Calculations on RuO2(110), bare before modification, with each of 7.7 O per nm² replaced by 2 Cl (1.18 nm² cell) with rev-vdW-DF2//r²SCAN+rVV10 (remark: a rebuilt layer, which a real surface needn't reach; its electronic state is in doubt) yield a work function of 6.86 eV and a change in work function from the unmodified surface of 1.09 eV.
Calculations on a ferroelectric o-phase (Pca21) HfO2 (111) layer between two grounded Mo-terminated MoN (0001) contacts (6 cation planes thick, NiAs-type MoN strained to fit the film, abrupt single-domain model, polarization counted from cubic fluorite) with RPBE on r²SCAN+rVV10 geometries (remark: not checked against measurements; the electrode is strained by up to 5.9%) yield an out-of-plane electric field in the film (negative if it opposes the polarization) of -0.7 MV/cm.
With r²SCAN-D4//ωB97X-D3(BJ), we obtain for gaseous In(OH2) (name: aquaindium) (remark: not checked against measurements) a vertical ionization energy of 5.19 eV, an adiabatic ionization energy of 5.15 eV, an adiabatic electron affinity (the anion is in loosely held pieces) of 0.64 eV and an anion vertical detachment energy (the anion is in loosely held pieces) of 0.77 eV.
Calculations on near-interface oxygen vacancy in a-ZrO2/a-Al2O3 (0.3 Å into the amorphous Al2O3 from interface 2, at a site bonded to 1 Al + 2 Zr) with TASK (remark: one site in one model; shallow levels aren't counted; the defect moves or rebonds away from this site; a lower structure may be missing) yield a stable charge with the Fermi level at the VBM of amorphous ZrO2 of 2 e and a stable charge with the Fermi level at the CBM of amorphous ZrO2 of 0.00 e.